With r2SCAN+rVV10, we obtain for the reaction Al* + 3 F* + CH3SH(g) → Al vacancy + AlF2(SCH3)(g) + HF(g) at a top Al atom (originally bonded to 3 F and 3 O) on fluorinated alpha-Al2O3(0001), 10.2 F/nm² (rebuilt surface structure, A_cell = 1.37 nm²) (remark: this method missed its lab check on which materials etch; the surface has many rebuilt forms, and lower ones may exist) an overall reaction energy per atom removed of 5.52 eV.

Calculations on V at an Si lattice site, negative Frank partial (vacancy type), in Si (Fd-3m, cubic) (Burgers vector 1/3⟨111⟩, line along ⟨110⟩, fault plane (111), core structure: 5/7 ring, with every atom fourfold, one defect per 15.4 Å of line) with DFT (r2SCAN) (remark: this method missed its lab check) yield an Eb to the dislocation (Eb > 0 attractive), EF − E_VBM = 0.15 eV of 2.11 eV and an Eb to the dislocation (Eb > 0 attractive), EF − E_VBM = 0.54 eV of 1.72 eV.

Calculations on the reaction AlHF* → AlH* + F* on Al-terminated NiAl(100) with rev-vdW-DF2 (remark: this method missed its lab check) yield an intrinsic activation energy of the surface step, from the adsorbed reactant of 0.46 eV.

With DD-PBE0 on HSE06 geometries, we obtain for a nearest-neighbor S_O–Zr_Si pair in alpha-quartz SiO2 (charge +1, spin 1/2, about C1 symmetry, nucleus: Zr with 5 O at 1.90 to 2.57 Å and 1 S at 2.75 Å, part of the defect, 2.75 Å from the atom with the most spin) (remark: the isotropic part is numerically unsure by about 3 MHz; the isotropic part lacks core polarization) an isotropic ⁹¹Zr HFCC of 11.5 MHz.

Calculations on C2H4 on the Al/Cu-terminated (101) facet of the θ phase of CuAl2 with RPBE//rev-vdW-DF2 (remark: the same calculation in rev-vdW-DF2 missed its lab check) yield an E_ads (negative if bound) of 0.09 eV and a formation energy referenced to gas-phase CH4 and H2 of 2.52 eV.

Calculations on a neutral Te atom on Si's site in 2×1-reconstructed clean Si(001) surface at +1.5% biaxial in-plane strain (periodic surface cell, 2.44 nm²) with r2SCAN+rVV10 (remark: this method missed its lab check; includes a rearrangement of the surface; may include the trapping of the dopant's carrier) yield a segregation energy from the ninth to the top atomic layer, negative if favourable of -3.23 eV and a segregation energy from layer 9 to layer 4 (beneath a dimer row), negative if favorable of -1.71 eV.

With r2SCAN+rVV10, we obtain for the reaction Ge-Ge + H2S → Ge-SH + H-Ge of one molecule with one Ge-Ge bond in amorphous-phase GeSe (local geometry of one site picked for a low-lying saddle point: 2.59 Å bond from the attacked Ge (bound to 3 Se, 1 Ge) to the leaving Ge (bound to 2 Se, 2 Ge, angles to the bond 95°, 100° and 168°)) (remark: not checked against measurements; a learned potential made the glass) an insertion energy of the intact molecule from the gas phase to a site beside the bond in the empty glass of 0.09 eV.

With hybrid DFT (HSE06), we obtain for Mg on Zr's site next to interstitial H in monoclinic ZrO2 (P21/c) (charge 0, spin 1/2, about C1 symmetry, nucleus: O with 2 Zr at 2.08 to 2.12 Å and 1 O at 2.35 Å, with the most spin) (remark: this charge is never the stable one) a net p-electron spin within the atom's projector augmented-wave sphere of 0.596 electrons.

Calculations on a nearest-neighbor Si_C–Ti_Si pair in 4H-SiC (4H polytype, charge +1, spin 1/2, on the quasi-cubic site of C and the quasi-cubic site of Si, about C3v symmetry, nucleus: Si with 4 C at 1.89 to 1.90 Å, 3.36 Å from the atom with the most spin) with DD-PBE0 on HSE06 geometries yield a spin density integrated over the atom's Voronoi cell of 0.002 electrons.

Calculations on the second transition state in the aqueous oxidation of the Si-Si bond of SiF3-SiH2CH3 (a cluster model of carbon-doped silicon) by peracetic acid (3 further explicit waters, etchant at 1 mol/L, multistep oxidation; at this point: Si-O forms, Si-Si breaks, O-O breaks and H transfer) with ωB97M-V/SMD//B3LYP-D4 yield a WBI of the Si–Si bond to the leaving group of 0.69, an IAO partial charge of the central Si of 1.71 e and an IAO-derived partial atomic charge on the Si being displaced of 0.59 e.

Calculations on Ca on Al's site next to Zn on Al's site in wurtzite AlN (P63mc) (charge -1, spin 1/2, about Cs symmetry, nucleus: Zn with 4 N at 1.99 to 2.03 Å, part of the defect, 2.03 Å from the atom with the most spin) with DD-PBE0 on HSE06 geometries yield a quadrupole coupling constant of ⁶⁷Zn of 16.8 MHz and a spin density integrated over the atom's Voronoi cell of 0.013 electrons.

Calculations on SiH2(NHtBu)2 adsorbed on chlorinated rutile TiO2(110), with 2.6 terminal Cl and 2.6 bridging Cl per nm² (coverage 0.44 per nm², reacted: its Si on 1 O, rearranged, and in the adsorbate 1 Si-H bond opened and 1 N-H bond formed) with rev-vdW-DF2//r2SCAN+rVV10 (remark: not checked against measurements; depends on the slab's thickness; other products may be lower) yield a reactive chemisorption energy, gas-phase reference (negative = exothermic) of -3.02 eV.